DFT results

| crystal | space group | system | method | remark | result |
|---|---|---|---|---|---|
| Ga2BNAs2 | Cm | - | r2SCAN | - | density of states within about 0.4 eV of the Fermi level 0.076 states/eV per atom; highest zone-centre vibration of the computed cell 644.0 cm⁻¹ |
| Co1 Ni3 Te8 | R-3, rhombohedral | - | vdW-DF-cx | - | density of states within about 0.4 eV of the Fermi level 0.627 states/eV per atom |
| Ag1 Ir5 | P4/mmm, tetragonal | - | HSEsol | - | density of states within about 0.4 eV of the Fermi level 0.647 states/eV per atom |
| Be3 Fe1 | P4/mmm, tetragonal | uniaxially strained by -1.6% along [110] | r²SCAN-L | not the ground state; doubtful: it relaxed to a cell whose proportions differ from the given one's by over 8% | density of states within about 0.4 eV of the Fermi level 0.407 states/eV per atom; largest spin moment on one atom 1.465 μB; energy relative to the unstrained cell 1.143 meV/atom; uniaxial stress, positive in tension -3.203 GPa |
| B4 Mg1 Y1 | P6/mmm, hexagonal | superlattice with 1/1 periodicity | PBEsol | - | density of states within about 0.4 eV of the Fermi level 0.292 states/eV per atom; shear modulus (Hill average) 108.0 GPa; Young's modulus (Hill average) 261.8 GPa; elastic constant C11 355.3 GPa; elastic constant C12 72.26 GPa; elastic constant C13 59.11 GPa |
| Ti2Co3NiAl6 | I4mm | - | PBEsol | - | density of states within about 0.4 eV of the Fermi level 0.638 states/eV per atom; shear modulus (Hill average) 92.02 GPa; Young's modulus (Hill average) 230.7 GPa; highest zone-centre vibration of the computed cell 384.6 cm⁻¹; energy of mixing from TiNi2Al3 and TiCo2Al3 in the P4/mmm structure 6.727 meV/atom; Poisson's ratio (Hill average) 0.253 |
| Nb3SeS8 | C2/m | - | rSCAN | - | density of states within about 0.4 eV of the Fermi level 0.524 states/eV per atom |
| FeIn2 | Fmmm | - | r2SCAN | not the ground state | density of states within about 0.4 eV of the Fermi level 0.481 states/eV per atom; shear modulus (Hill average) 25.28 GPa; Young's modulus (Hill average) 66.60 GPa; highest zone-centre vibration of the computed cell 212.1 cm⁻¹; largest spin moment on one atom 2.686 μB; Poisson's ratio (Hill average) 0.317 |
| Zr6C5 | C2/m | - | LAK | - | density of states within about 0.4 eV of the Fermi level 0.236 states/eV per atom |
| Al3 As1 N2 | P3m1, trigonal | - | revTPSS | - | density of states within about 0.4 eV of the Fermi level 0.160 states/eV per atom |
| YNi2GeSb | Fmm2 | - | PBEsol | - | density of states within about 0.4 eV of the Fermi level 0.546 states/eV per atom; highest zone-centre vibration of the computed cell 274.0 cm⁻¹ |
| Cu1 Pd4 | Fmmm, orthorhombic | - | PBEsol | - | density of states within about 0.4 eV of the Fermi level 1.419 states/eV per atom |
| C6 Ta2 Ti1 V3 | P4mm, tetragonal | - | HSE12 | - | density of states within about 0.4 eV of the Fermi level 0.302 states/eV per atom |
| Ga1 N1 V2 Zr1 | Cmcm, orthorhombic | - | PBEsol | - | density of states within about 0.4 eV of the Fermi level 0.753 states/eV per atom; shear modulus (Hill average) 74.70 GPa; Young's modulus (Hill average) 194.7 GPa; highest zone-centre vibration of the computed cell 610.0 cm⁻¹; energy of mixing from Zr3GaN and V3GaN in the Cmcm structure 85.47 meV/atom; Poisson's ratio (Hill average) 0.303 |
| Li2HfZn2In | I4/mmm | - | HISS | - | density of states within about 0.4 eV of the Fermi level 0.330 states/eV per atom |
| YZrSb | I4/mmm | - | HSE12s | - | density of states within about 0.4 eV of the Fermi level 0.825 states/eV per atom |